Calculated properties

Compound & Symmetry & System & Functional & Conduction band minimum below the vacuum level [eV] \\
\hline
InNa3Cl6(10-11) & P-31c & top layer Cl, then Na, from the bulk band edges & HSE06 hybrid DFT & 2.80 \\
CoRb2Cl4(001) & Pnma & top layer Rb, then 2 Cl, pattern: 2 of 2 that end so, from the bulk band edges & r²SCAN+U+rVV10 & 2.61 \\
PbSb2Te4(10-14) & R-3m & top layer a half layer of Pb, then Te, from the bulk band edges & r²SCAN+rVV10 & 4.03 \\
GaGdO3(001) & Pnma & top layer O, then 2 O and Gd, from the bulk band edges & HSE06 hybrid DFT & 1.22 \\